Simulation summary

crystal & symmetry & system & functional & 900 K Seebeck coefficient when doped to 1e+18 carriers per cubic centimeter [uV/K] & 900 K Seebeck coefficient when doped to 1e+19 carriers per cubic centimeter [uV/K] & 900 K Seebeck coefficient when doped to 1e+20 carriers per cubic centimeter [uV/K] & 900 K Seebeck coefficient when doped to 1e+21 carriers per cubic centimeter [uV/K] \\
\hline
trigonal ordered Mg0.5Cd0.5Te & P3m1 & electron carriers & r²SCAN + SOC & -642 & -445 & -250 & -86 \\